Calculations on Mo2Cu3 [P4/nmm] (on the lattice of Ta2Cu3) with MS-PBEl yield a refractive index at 193 nm of 1.007 and an extinction coefficient at 193 nm of 2.071.
With PBEsol, we obtain for CoPtCuAl5 [P4mm] (remark: doubtful: two programs disagree under PBEsol) a refractive index at 193 nm of 1.186.